DFT results

ferroelectric orthorhombic hafnia, Zr-C pair (ZrHf–CO), charge -1, spin 1/2, on the O site with 4 Hf at a mean 2.18 Å, about C1 symmetry, nucleus: Hf with 7 O at 2.04 to 2.25 Å, 4.22 Å from the atom with the most spin by PBEsol on HSE06 geometries (remark: this charge is never the stable one; the electron may be partly the host's own; the isotropic part lacks core polarization) → A_iso(¹⁷⁷Hf) 11.2 MHz, ¹⁷⁷Hf anisotropic hyperfine parameter b (A∥ = a + 2b) 0.74 MHz
ordered Hf0.5Zr0.5O2 (#7), Co substituting for Hf (CoHf), polar orthorhombic phase, Hf and Zr in alternate (001) planes, charge -3, spin 1, about C1 symmetry, nucleus: Hf with 8 O at 2.03 to 2.88 Å, 4.7 Å from the atom with the most spin by DD-PBE0 on HSE06 geometries (remark: hardly checked against measurements for such a metal; the isotropic part lacks core polarization) → A_iso(¹⁷⁷Hf) -0.72 MHz, ¹⁷⁷Hf anisotropic hyperfine parameter b (A∥ = a + 2b) 0.04 MHz